Simulation summary

Within LDA, SrZn2F6 [C2/m] (remark: doubtful: it includes the strain energy of another functional's geometry) is found to have a formation energy per atom of -3.02 eV atom⁻¹.

Within LDA, Y2TaNbO8 [P2] (remark: doubtful: it includes the strain energy of another functional's geometry) is found to have a formation energy per atom of -3.63 eV atom⁻¹.

Within rVV10, HfMoS3Te [P3m1] is found to have a formation energy per atom of -1.00 eV atom⁻¹.

Within HSE06, NaAuF4 [I4/mcm] is found to have a formation energy per atom of -1.78 eV atom⁻¹.

Within SevenNet-0 (machine-learned potential), CrRh2 [Cmcm] (remark: doubtful: it relaxed to a cell whose proportions differ from the given one's by over 8%) is found to have a formation energy per atom of -0.10 eV atom⁻¹.

Hf3C2N [I4/mmm] was studied in SevenNet-l3i5 (machine-learned potential), where its formation energy per atom equals -1.32 eV atom⁻¹.

Within r2SCAN, SrAu2AgGe [Imm2] is found to have a formation energy per atom of -0.46 eV atom⁻¹.

Within PBEsol, LaAs2 [P21/m] is found to have a formation energy per atom of -1.02 eV atom⁻¹.

Within OFR2, Mo2IrNi [Pmm2] is found to have a formation energy per atom of -0.17 eV atom⁻¹.

Within HSE06, Nb6RhAu [Pm-3] is found to have a formation energy per atom of -0.25 eV atom⁻¹.

LiSnAs [P63mc] was studied in PBEsol, where its formation energy per atom equals -0.23 eV atom⁻¹.

SrTaPt [P4/nmm] was studied in PBEsol, where its formation energy per atom equals -0.35 eV atom⁻¹.

Within r²SCAN+rVV10, CdSnGeO2Br2 [Cm] is found to have a formation energy per atom of -1.22 eV atom⁻¹.

Within PBEsol, CdZn4SSe4 [I-4m2] is found to have a formation energy per atom of -0.66 eV atom⁻¹.

AsGaO2S [P4mm] was studied in MACE-MPA-0 (machine-learned potential), where its formation energy per atom equals -1.05 eV atom⁻¹.

Within HSE06, Pt2CdCu [P4/mmm] (remark: doubtful: it includes the strain energy of another functional's geometry) is found to have a formation energy per atom of -0.32 eV atom⁻¹.

Within SevenNet-0 (machine-learned potential), FeNi5Te6 [R-3] is found to have a formation energy per atom of -0.17 eV atom⁻¹.

LiHg2TlTe2Se2 [C2] was studied in GAM, where its formation energy per atom equals -0.23 eV atom⁻¹.

SrAg2Se2 [P-3m1] was studied in WC, where its formation energy per atom equals -0.86 eV atom⁻¹.

Within PBEsol, LuAgO2 [P63/mmc] is found to have a formation energy per atom of -2.28 eV atom⁻¹.

LuTi2Al3Ga [Fmm2] was studied in r2SCAN, where its formation energy per atom equals -0.50 eV atom⁻¹.

Within rSCAN, YScIn2N4 [P4mm] (remark: doubtful: it includes the strain energy of another functional's geometry) is found to have a formation energy per atom of -1.00 eV atom⁻¹.

LiTlRuH6 [P312] was studied in RPA@r²SCAN, where its formation energy per atom equals 0.10 eV atom⁻¹.

Within AM05, MoCu3 [P63/mmc] is found to have a formation energy per atom of 0.35 eV atom⁻¹.